Relaxed structures from a DFT study of As on Al's site near the interface of Al2O3 on cation-terminated In0.5Ga0.5As(001)

They can include metastable forms and reference structures, such as a clean host or a free molecule. Learned potentials proposed many of the starting structures, and made any amorphous part.

A periodic cell (Al57As49Ga28H2In28O98, charge -2), relaxed in r2SCAN:
262
Lattice="11.849 0 0 0 11.7451 0 0.4268 0.5867 31.418" pbc="T T T"
In 6.544 5.633 0.02
In 0.501 0.103 0.09
Ga 9.105 3.125 0.084
O 7.884 10.587 0.143
Ga 2.689 3.303 0.249
In 11.435 6.614 0.276
In 6.145 0.067 0.465
Ga 2.941 9.164 0.877
Ga 8.987 9.275 0.862
As 4.409 4.745 1.511
As 7.67 1.815 1.655
As 10.274 4.706 1.651
As 1.713 1.67 1.841
As 1.567 7.464 1.83
As 7.552 7.466 1.75
As 10.572 10.775 1.885
As 4.449 10.632 2.02
In 0.075 3.227 3.121
In 5.951 3.279 3.081
Ga 9.051 0.372 3.222
Ga 3.131 6.082 3.189
Ga 8.911 6.075 3.243
In 6.031 8.966 3.293
In 0.111 9.117 3.325
Ga 3.036 0.352 3.41
As 1.722 4.637 4.626
As 7.675 10.545 4.611
As 4.497 1.804 4.716
As 10.341 1.843 4.706
As 7.551 4.637 4.692
As 4.363 7.591 4.725
As 10.325 7.571 4.669
As 1.714 10.553 4.797
In 6.079 0.246 6.126
In 0.131 6.129 6.115
Ga 8.991 9.081 6.13
In 11.921 0.323 6.175
Ga 3.072 3.225 6.159
Ga 8.958 3.234 6.182
In 6.01 6.148 6.181
Ga 3.064 9.085 6.229
As 7.627 1.732 7.622
As 1.707 1.77 7.624
As 4.416 4.678 7.633
As 10.364 4.688 7.603
As 1.684 7.605 7.627
As 7.616 7.648 7.612
As 4.469 10.558 7.619
As 10.335 10.552 7.602
Ga 3.091 0.289 9.072
Ga 8.989 0.271 9.098
In 6.03 3.208 9.097
In 11.944 3.221 9.118
Ga 3.057 6.147 9.091
Ga 9.008 6.172 9.059
In 6.026 9.093 9.136
In 11.927 9.087 9.085
As 7.649 4.703 10.507
As 1.707 10.56 10.49
As 10.355 1.726 10.561
As 4.432 1.755 10.556
As 1.683 4.725 10.559
As 4.432 7.574 10.557
As 10.361 7.6 10.554
As 7.627 10.572 10.575
In 11.988 0.256 12.021
Ga 3.063 3.256 11.998
Ga 9.002 3.253 12.004
Ga 3.021 9.054 11.961
Ga 8.987 9.064 12.014
In 6.069 0.342 12.066
In 6.068 6.128 12.05
In 11.959 6.17 12.101
As 4.391 10.526 13.332
As 1.669 1.837 13.426
As 10.391 10.493 13.427
As 7.65 1.871 13.505
As 4.455 4.662 13.494
As 10.369 4.664 13.528
As 7.669 7.584 13.507
As 1.695 7.665 13.56
Ga 3.082 0.315 14.738
Ga 9.061 0.299 14.824
In 6.029 9.159 14.829
Ga 3.101 6.135 14.95
Ga 9.008 6.096 15.043
In 5.962 3.202 15.104
In 11.977 3.24 15.067
In 11.792 8.993 15.079
As 7.515 10.784 16.131
As 1.56 10.747 16.17
As 4.536 1.395 16.353
As 10.387 1.672 16.43
As 4.522 7.648 16.378
As 1.824 4.69 16.467
As 7.624 4.693 16.566
As 10.313 7.455 16.673
Ga 2.824 9.081 17.364
Ga 8.873 9.366 17.502
Ga 3.071 2.812 17.614
In 6.473 6.691 17.884
In 0.292 0.452 18.016
Ga 9.05 3.052 17.993
O 1.529 7.911 18.114
In 0.413 6.128 18.217
In 6.328 0.388 18.364
O 1.579 2.108 18.544
O 9.713 10.633 18.467
O 7.381 8.515 18.567
H 9.963 4.037 18.798
O 8.091 1.808 18.953
O 4.33 3.247 18.951
O 2.65 10.018 19.038
O 3.423 5.981 19.5
Al 1.382 8.858 19.577
O 0.762 4.616 19.728
Al 4.615 4.775 19.744
O 4.19 0.578 19.751
O 6.094 5.812 19.778
Al 1.166 2.937 20.041
O 11.646 9.352 19.953
As 6.879 9.608 19.982
O 11.837 11.804 20.033
O 5.144 9.467 20.059
Al 10.384 10.667 20.058
Al 3.821 10.69 20.187
O 11.789 6.945 20.439
Al 4.353 2.158 20.572
Al 8.099 1.521 20.721
O 6.294 2.17 20.903
O 11.491 2.531 20.854
Al 3.14 6.774 20.976
O 2.3 8.276 20.97
O 9.646 0.5 21.115
O 2.607 2.913 21.085
Al 0.487 5.503 21.205
O 9.558 9.497 21.211
O 7.157 8.12 21.265
Al 11.019 8.331 21.312
O 4.782 4.01 21.364
Al 6.167 6.657 21.366
O 8.599 3.125 21.539
Al 11.482 0.854 21.633
Al 6.717 3.672 21.9
O 3.07 10.615 21.863
O 7.409 11.966 21.936
Al 10.327 3.301 21.973
O 2.142 5.636 21.974
O 4.544 6.868 22.027
O 11.002 4.926 22.235
O 4.322 1.222 22.256
O 1.264 0.964 22.444
Al 3.101 4.062 22.416
O 6.94 5.413 22.371
Al 8.51 8.546 22.424
O 9.914 7.403 22.465
Al 2.121 9.204 22.492
Al 6.021 1.102 22.588
O 0.317 8.978 22.585
Al 9.027 11.509 22.772
Al 2.878 12.124 22.842
O 10.903 11.426 23.026
O 11.028 2.359 23.307
O 6.554 2.699 23.367
Al 10.316 6.041 23.48
O 1.64 3.747 23.629
O 8.613 9.945 23.605
O 4.171 4.727 23.707
O 2.884 8.076 23.661
Al 1.053 2.078 23.826
Al 3.825 6.541 23.788
O 7.647 7.68 23.841
Al 11.808 10.195 23.835
O 8.882 1.143 23.973
Al 7.321 5.979 24.031
O 1.762 10.293 24.13
O 8.995 5.171 24.246
O 2.803 1.264 24.41
O 6.208 12.199 24.384
O 11.777 6.356 24.461
Al 7.37 1.766 24.588
Al 1.207 5.1 24.735
O 5.289 6.794 24.74
Al 10.335 1.683 24.923
Al 8.223 8.937 25.057
Al 2.408 8.956 25.119
Al 5.066 4.654 25.24
O 12.108 1.465 25.273
O 6.829 4.794 25.256
O 2.651 5.927 25.276
O 11.026 9.546 25.269
O 6.383 9.543 25.382
O 9.502 7.557 25.565
Al 8.553 4.138 25.717
Al 11.421 7.755 25.718
O 10.249 3.353 25.83
Al 3.728 1.454 25.897
Al 5.42 8.155 25.871
Al 6.117 11.225 25.856
O 4.655 3.025 25.983
O 7.85 2.511 26.062
O 3.748 8.738 26.235
O 9.777 0.498 26.31
O 1.054 4.293 26.327
O 1.259 8.293 26.254
O 4.614 11.8 26.562
O 8.607 9.698 26.678
Al 10.302 10.502 26.705
Al 0.78 1.035 26.857
O 4.552 5.354 26.917
Al 2.641 5.094 27.022
O 2.431 1.476 27.15
Al 11.447 3.647 27.111
O 11.152 6.548 27.07
Al 9.389 6.643 27.06
O 6.569 7.479 27.092
O 12.129 11.164 27.08
O 6.985 12.036 27.228
O 8.719 5.046 27.264
Al 8.48 1.289 27.384
Al 2.622 8.074 27.613
Al 4.878 3.658 27.744
O 11.59 2.052 27.902
O 1.941 6.431 28.007
Al 7.635 8.843 28.016
Al 5.604 6.334 28.135
O 3.125 3.8 28.225
O 10.832 9.449 28.222
O 4.174 7.548 28.445
O 6.059 9.718 28.442
Al 5.442 12.089 28.357
O 4.944 2.084 28.483
O 8.758 2.671 28.548
O 6.268 4.621 28.504
Al 12.127 6.191 28.459
O 8.87 7.466 28.465
Al 0.391 10.387 28.624
Al 8.009 4.227 28.726
O 11.766 4.481 28.709
O 1.984 9.505 28.713
Al 3.114 1.944 28.774
O 9.267 12.062 28.857
O 3.738 11.892 29.165
Al 10.632 1.356 29.258
Al 5.214 8.565 29.438
Al 9.992 8.472 29.459
O 8.441 9.507 29.508
O 11.446 7.181 29.683
O 11.797 11.734 29.744
O 6.212 7.121 29.752
Al 3.047 10.464 29.779
Al 8.092 11.163 29.798
O 6.533 12.02 29.845
O 1.747 2.114 29.936
Al 0.664 3.52 30.031
O 8.345 4.759 30.438
O 10.917 2.652 30.578
O 4.208 9.377 30.604
H 4.151 3.232 30.7
O 1.515 4.635 31.077
O 10.457 8.809 31.18
O 2.165 10.768 31.269

A periodic cell (Al57As49Ga28H2In28O98), relaxed in r2SCAN:
262
Lattice="11.849 0 0 0 11.7451 0 0.4268 0.5867 31.418" pbc="T T T"
In 6.519 5.672 0.012
In 0.497 0.111 0.097
Ga 9.076 3.148 0.075
O 7.895 10.609 0.149
Ga 2.676 3.332 0.244
In 11.423 6.626 0.269
In 6.143 0.072 0.478
Ga 2.932 9.159 0.869
Ga 8.989 9.289 0.872
As 4.411 4.749 1.514
As 10.274 4.708 1.644
As 7.675 1.82 1.659
As 1.726 1.678 1.835
As 1.569 7.455 1.826
As 7.56 7.473 1.756
As 10.582 10.778 1.897
As 4.449 10.618 2.016
In 0.082 3.229 3.117
In 5.963 3.283 3.082
Ga 9.062 0.375 3.232
Ga 3.14 6.081 3.195
Ga 8.923 6.072 3.242
In 6.04 8.968 3.302
In 0.13 9.113 3.327
Ga 3.051 0.349 3.405
As 1.74 4.625 4.633
As 7.692 10.537 4.628
As 4.52 1.793 4.716
As 10.365 1.836 4.717
As 7.576 4.626 4.698
As 4.387 7.579 4.738
As 10.35 7.56 4.672
As 1.743 10.539 4.8
In 6.098 0.244 6.14
In 0.158 6.122 6.121
Ga 9.023 9.065 6.133
In 0.101 0.306 6.171
Ga 3.099 3.207 6.159
Ga 8.984 3.223 6.192
In 6.043 6.135 6.184
Ga 3.093 9.071 6.238
As 1.744 1.74 7.631
As 7.665 1.713 7.647
As 4.457 4.652 7.638
As 10.403 4.669 7.617
As 1.724 7.583 7.648
As 7.666 7.616 7.625
As 4.498 10.54 7.641
As 10.379 10.527 7.611
Ga 9.043 0.245 9.101
Ga 3.11 0.256 9.089
In 0.139 3.195 9.113
In 6.063 3.188 9.11
Ga 3.11 6.117 9.092
Ga 9.058 6.143 9.079
In 6.091 9.08 9.128
In 11.964 9.059 9.099
As 7.704 4.665 10.537
As 4.502 7.554 10.548
As 1.716 10.541 10.54
As 4.481 1.702 10.57
As 10.412 1.698 10.578
As 1.748 4.674 10.563
As 10.426 7.556 10.594
As 7.715 10.525 10.592
Ga 3.084 9.021 11.931
In 6.15 0.297 12.044
Ga 3.105 3.187 11.995
Ga 9.062 3.203 12.022
In 6.149 6.134 12.044
In 11.994 0.235 12.089
In 0.191 6.108 12.105
Ga 9.073 9.028 12.053
As 4.479 10.48 13.308
As 4.546 4.604 13.438
As 1.715 1.803 13.5
As 7.723 1.79 13.536
As 10.439 4.609 13.547
As 1.801 7.614 13.529
As 10.422 10.454 13.548
As 7.753 7.56 13.561
Ga 3.147 11.969 14.706
In 6.012 9.05 14.837
Ga 3.217 6.07 14.867
In 6.121 3.258 15.048
Ga 9.051 11.979 14.953
In 11.894 3.101 15.143
Ga 9.181 6.101 15.071
In 12.006 8.985 15.091
As 1.897 10.597 16.248
As 4.55 1.515 16.253
As 7.45 10.639 16.293
As 1.861 4.656 16.36
As 4.632 7.452 16.391
As 10.484 1.397 16.592
As 7.833 4.568 16.575
As 10.609 7.398 16.671
Ga 9.015 9.107 17.368
Ga 3.082 2.884 17.569
Ga 3.326 9.096 17.629
In 6.636 6.516 17.846
Ga 8.951 2.686 18.012
In 6.009 0.367 18.149
In 0.722 12.021 18.13
O 1.718 8.198 18.267
In 1.193 6.165 18.359
O 1.655 2.115 18.569
O 7.87 8.115 18.657
O 9.148 10.38 18.726
O 7.76 1.474 18.915
O 4.283 3.357 18.929
O 4.452 9.79 18.932
H 9.651 3.539 19.1
O 1.973 10.711 19.399
O 3.18 6.052 19.514
Al 1.221 9.149 19.649
O 4.449 0.667 19.674
O 0.718 4.605 19.742
Al 4.466 4.884 19.744
O 5.931 5.896 19.738
As 7.567 9.45 19.859
Al 1.129 2.933 20.041
Al 3.601 10.889 20.035
O 11.554 11.891 19.953
O 11.361 9.358 20.07
Al 10.185 10.768 20.08
O 12.014 6.979 20.537
Al 4.373 2.296 20.567
Al 7.934 1.522 20.725
O 6.241 2.307 20.908
O 11.457 2.568 20.872
O 2.314 8.496 20.922
Al 2.978 6.898 21.024
O 9.49 0.541 21.123
O 2.562 2.929 21.076
O 8.982 9.608 21.052
O 7.076 8.134 21.237
O 4.668 4.109 21.343
Al 0.449 5.447 21.25
Al 6.072 6.685 21.334
Al 11.17 8.224 21.411
O 8.528 3.138 21.524
Al 11.388 0.886 21.626
Al 6.726 3.731 21.934
O 3.194 10.721 21.861
O 7.261 11.998 21.934
Al 10.253 3.326 21.964
O 2.093 5.67 22.015
O 4.451 6.91 21.974
O 4.256 1.346 22.21
O 10.88 4.98 22.22
O 1.199 0.952 22.422
Al 3.055 4.09 22.418
O 6.863 5.476 22.366
O 9.877 7.529 22.42
Al 8.368 8.561 22.473
Al 2.19 9.339 22.498
Al 5.923 1.155 22.64
O 0.364 9.032 22.605
Al 2.852 0.454 22.83
Al 8.9 11.562 22.787
O 10.81 11.369 22.907
O 10.949 2.338 23.275
O 6.494 2.747 23.388
Al 10.212 6.12 23.492
O 1.556 3.774 23.592
O 2.892 8.144 23.632
O 8.567 9.977 23.596
O 4.133 4.74 23.718
Al 0.99 2.096 23.806
Al 3.784 6.566 23.808
Al 11.8 10.268 23.828
O 7.619 7.717 23.859
O 8.804 1.169 23.979
Al 7.15 6.049 24.068
O 1.775 10.372 24.106
O 8.89 5.244 24.232
O 6.122 0.504 24.397
O 2.758 1.322 24.391
O 11.719 6.409 24.412
Al 7.301 1.804 24.62
Al 1.149 5.147 24.706
O 5.312 6.868 24.653
Al 10.264 1.725 24.941
Al 2.397 9.005 25.101
Al 8.205 8.986 25.079
O 12.047 1.454 25.238
Al 5.021 4.551 25.231
O 2.596 5.986 25.224
O 11.002 9.607 25.243
O 6.759 4.796 25.255
O 6.371 9.586 25.366
O 9.493 7.601 25.533
Al 8.506 4.189 25.704
Al 11.402 7.808 25.705
O 10.221 3.409 25.793
Al 5.408 8.194 25.848
Al 3.673 1.437 25.904
Al 6.067 11.249 25.871
O 4.633 2.975 25.986
O 7.831 2.555 26.061
O 1.237 8.344 26.219
O 3.734 8.755 26.206
O 9.729 0.535 26.303
O 1.02 4.326 26.29
O 4.554 11.787 26.566
O 8.589 9.734 26.682
Al 10.278 10.544 26.713
Al 0.727 1.063 26.841
O 4.51 5.35 26.852
Al 2.606 5.117 26.999
O 11.136 6.581 27.04
Al 9.372 6.68 27.04
O 6.558 7.491 27.046
O 2.38 1.487 27.143
Al 11.412 3.69 27.099
O 12.087 11.192 27.072
O 8.685 5.088 27.247
O 6.938 12.084 27.215
Al 8.442 1.325 27.401
Al 2.606 8.101 27.593
Al 4.838 3.667 27.749
O 11.538 2.085 27.871
O 1.912 6.464 27.967
Al 7.616 8.866 28.021
Al 5.582 6.351 28.093
O 3.085 3.819 28.195
O 10.813 9.47 28.208
Al 12.103 6.224 28.443
O 8.854 7.499 28.444
O 4.16 7.554 28.405
O 6.03 9.727 28.408
Al 5.413 12.108 28.381
O 4.903 2.099 28.491
O 8.699 2.71 28.54
O 6.226 4.647 28.471
Al 12.223 10.406 28.615
Al 7.971 4.268 28.721
O 11.753 4.512 28.69
O 1.968 9.525 28.687
Al 3.072 1.955 28.774
O 9.251 12.097 28.851
O 3.705 11.908 29.167
Al 10.633 1.373 29.261
Al 5.191 8.574 29.415
Al 9.977 8.496 29.457
O 8.423 9.533 29.503
O 6.204 7.14 29.714
O 11.425 7.205 29.67
O 11.791 11.754 29.734
Al 3.024 10.472 29.776
Al 8.093 11.189 29.812
O 6.521 12.024 29.848
O 1.707 2.138 29.923
Al 0.638 3.553 30.032
O 8.312 4.791 30.431
O 10.891 2.683 30.558
O 4.186 9.378 30.581
H 4.12 3.277 30.666
O 1.498 4.664 31.072
O 10.449 8.831 31.171
O 2.145 10.764 31.267

A periodic cell (Al57As49Ga28H2In28O98, charge +2), relaxed in r2SCAN:
262
Lattice="11.849 0 0 0 11.7451 0 0.4268 0.5867 31.418" pbc="T T T"
In 0.498 0.105 0.037
Ga 9.122 3.126 0.085
O 7.897 10.583 0.131
Ga 2.67 3.308 0.222
In 11.462 6.594 0.254
In 6.158 0.056 0.445
Ga 2.947 9.16 0.847
Ga 9.003 9.27 0.835
As 4.404 4.75 1.506
As 7.673 1.808 1.657
As 10.28 4.714 1.658
As 7.559 7.461 1.735
As 1.707 1.66 1.822
As 1.575 7.464 1.827
As 10.572 10.785 1.878
As 4.447 10.635 2.008
In 0.075 3.221 3.104
In 5.948 3.278 3.059
Ga 9.046 0.37 3.223
Ga 3.136 6.086 3.186
Ga 8.912 6.08 3.237
In 6.033 8.963 3.266
In 0.111 9.117 3.299
Ga 3.031 0.351 3.396
As 1.705 4.647 4.627
As 7.648 10.553 4.623
As 4.473 1.827 4.711
As 10.326 1.863 4.71
As 7.539 4.644 4.686
As 4.355 7.616 4.727
As 10.309 7.598 4.668
As 1.699 10.556 4.791
In 6.052 0.268 6.127
In 0.115 6.144 6.11
Ga 8.977 9.097 6.143
In 11.905 0.331 6.157
Ga 3.054 3.238 6.168
Ga 8.941 3.254 6.19
In 6.001 6.159 6.166
Ga 3.049 9.096 6.237
As 1.673 1.784 7.628
As 7.593 1.763 7.636
As 4.387 4.718 7.636
As 10.327 4.733 7.616
As 1.651 7.629 7.639
As 7.588 7.662 7.62
As 4.418 10.605 7.635
As 10.309 10.59 7.613
Ga 3.033 0.314 9.114
Ga 8.962 0.301 9.114
In 11.917 3.249 9.108
In 6.004 3.251 9.108
Ga 3.03 6.173 9.109
Ga 8.975 6.203 9.099
In 6.002 9.128 9.121
In 11.899 9.117 9.098
As 4.386 1.807 10.563
As 10.316 1.781 10.573
As 1.635 4.757 10.564
As 7.596 4.753 10.556
As 4.388 7.644 10.555
As 10.316 7.662 10.588
As 1.625 10.606 10.557
As 7.584 10.606 10.582
Ga 3.011 3.287 12.012
Ga 8.972 3.286 12.037
Ga 2.975 9.088 11.992
In 11.889 0.305 12.1
In 6.028 0.383 12.059
In 6.034 6.234 12.075
In 11.922 6.208 12.107
Ga 8.938 9.121 12.062
As 4.364 10.574 13.346
As 1.616 1.889 13.469
As 7.596 1.895 13.521
As 10.321 4.723 13.544
As 4.381 4.759 13.462
As 10.253 10.575 13.54
As 1.648 7.701 13.573
As 7.62 7.679 13.582
Ga 2.995 0.298 14.742
In 5.96 9.239 14.921
Ga 8.932 0.382 14.996
In 5.971 3.365 15.012
Ga 3.053 6.184 14.988
In 11.917 3.306 15.108
Ga 8.986 6.149 15.085
In 11.757 9.039 15.088
As 4.431 1.623 16.215
As 1.514 10.78 16.199
As 4.502 7.663 16.404
As 7.399 10.822 16.395
As 10.347 1.729 16.498
As 1.755 4.762 16.505
As 7.601 4.707 16.582
As 10.33 7.488 16.683
Ga 2.835 9.127 17.36
Ga 8.941 9.347 17.598
Ga 3.005 2.922 17.653
In 6.442 6.676 17.905
Ga 8.904 2.985 18.035
In 12.082 0.449 18.072
In 6.077 0.77 18.123
O 1.544 7.989 18.123
In 0.457 6.202 18.337
O 9.821 10.666 18.451
O 1.599 2.078 18.561
O 7.491 8.408 18.612
O 7.864 1.652 18.908
O 4.375 3.208 18.936
H 9.671 3.89 19.031
O 2.714 10.104 19.021
O 3.415 5.934 19.471
O 4.583 0.501 19.64
Al 1.434 8.964 19.576
O 0.761 4.583 19.735
Al 4.624 4.752 19.755
O 6.094 5.804 19.783
O 11.668 9.344 19.95
O 5.22 9.415 19.907
As 6.955 9.48 20.005
Al 1.169 2.907 20.064
Al 10.404 10.67 20.097
O 11.859 11.797 20.08
Al 3.951 10.654 20.165
O 11.771 6.893 20.416
Al 4.419 2.159 20.606
Al 8.049 1.467 20.745
O 11.478 2.518 20.832
O 6.299 2.175 20.909
O 2.325 8.265 20.919
Al 3.129 6.74 20.952
O 9.613 0.475 21.083
O 2.644 2.868 21.062
Al 0.468 5.46 21.226
O 9.546 9.442 21.152
O 7.146 8.147 21.257
Al 11.043 8.305 21.297
O 4.785 3.986 21.363
Al 6.164 6.633 21.382
O 8.587 3.081 21.515
Al 11.48 0.873 21.686
O 3.131 10.585 21.79
Al 6.743 3.655 21.931
O 2.135 5.607 21.947
O 7.377 11.927 21.933
Al 10.314 3.279 21.966
O 4.538 6.845 21.996
O 4.322 1.119 22.179
O 10.979 4.899 22.246
O 1.289 0.935 22.441
Al 3.099 4.045 22.417
O 6.946 5.404 22.374
Al 8.557 8.531 22.443
O 9.947 7.39 22.452
Al 2.16 9.18 22.454
Al 6.005 1.052 22.64
O 0.353 8.965 22.554
Al 9.017 11.509 22.786
Al 2.875 12.038 22.865
O 10.894 11.386 22.982
O 11.036 2.277 23.249
O 6.532 2.665 23.378
Al 10.307 6.036 23.502
O 1.644 3.73 23.605
O 2.916 8.068 23.628
O 8.637 9.937 23.589
O 4.188 4.704 23.697
Al 1.106 2.05 23.833
Al 3.846 6.524 23.805
O 7.672 7.677 23.805
Al 11.837 10.187 23.805
O 8.87 1.147 23.961
O 1.827 10.317 24.05
Al 7.275 5.993 24.058
O 8.973 5.173 24.239
O 2.846 1.253 24.39
O 11.796 6.347 24.437
O 6.203 12.176 24.397
Al 7.361 1.753 24.621
Al 1.223 5.096 24.723
O 5.355 6.798 24.685
Al 10.346 1.669 24.914
Al 8.243 8.929 25.054
Al 2.45 8.966 25.083
Al 5.079 4.566 25.229
O 6.83 4.753 25.248
O 2.675 5.926 25.245
O 11.058 9.545 25.238
O 12.125 1.448 25.254
O 6.415 9.526 25.363
O 9.526 7.546 25.53
Al 8.569 4.129 25.701
Al 11.453 7.756 25.695
O 10.273 3.348 25.778
Al 3.737 1.416 25.909
Al 5.452 8.14 25.856
Al 6.121 11.19 25.873
O 4.68 2.969 25.981
O 7.87 2.504 26.08
O 1.293 8.304 26.206
O 3.783 8.731 26.195
O 1.079 4.286 26.306
O 9.788 12.231 26.282
O 4.613 11.759 26.57
O 8.633 9.684 26.668
Al 10.327 10.492 26.695
Al 0.777 1.035 26.858
O 4.577 5.324 26.881
Al 2.664 5.087 27.014
Al 9.417 6.634 27.037
O 11.181 6.555 27.044
O 2.434 1.465 27.144
Al 11.458 3.654 27.084
O 6.608 7.453 27.062
O 12.134 11.16 27.064
O 8.763 5.024 27.249
O 6.986 12.032 27.216
Al 8.496 1.256 27.371
Al 2.643 8.077 27.582
Al 4.902 3.638 27.742
O 11.591 2.064 27.884
O 1.961 6.435 27.975
Al 7.665 8.818 28.009
Al 5.636 6.311 28.102
O 3.147 3.795 28.215
O 10.85 9.441 28.213
Al 12.149 6.196 28.437
O 8.898 7.448 28.447
O 4.203 7.537 28.397
O 6.089 9.696 28.424
Al 5.444 12.079 28.359
O 4.955 2.072 28.489
O 6.31 4.595 28.474
O 8.861 2.646 28.552
Al 0.394 10.4 28.619
Al 8.056 4.201 28.71
O 11.78 4.488 28.684
O 1.992 9.505 28.685
Al 3.122 1.939 28.768
O 9.261 12.028 28.825
Al 10.567 1.413 29.222
O 3.741 11.889 29.167
Al 5.226 8.548 29.414
Al 10.017 8.456 29.449
O 8.458 9.475 29.516
O 6.222 7.099 29.729
O 11.466 7.17 29.672
O 11.775 11.766 29.718
Al 3.051 10.451 29.758
Al 8.097 11.132 29.781
O 6.541 11.999 29.838
O 1.764 2.135 29.939
Al 0.66 3.53 30.011
O 8.356 4.737 30.433
O 10.919 2.67 30.579
O 4.213 9.361 30.582
H 4.17 3.272 30.697
O 1.494 4.648 31.079
O 10.48 8.792 31.18
O 2.159 10.756 31.249
In 6.982 6.206 31.407
